1. CsY(SeO3)2 (Pa-3): r²SCAN electron effective mass m* 1.10 m0